First-principles data

MnFeOTe (P2₁/m, no. 11) by r2SCAN meta-GGA -> magnetisation 0.19 T, spin polarisation at Fermi level 71 %